| crystal | space group | functional | remark | formation energy [eV per atom] |
|---|---|---|---|---|
| Hf2Ti2CN3 | No. 47 | LAK | doubtful: it includes the strain energy of another functional's geometry | -1.64 |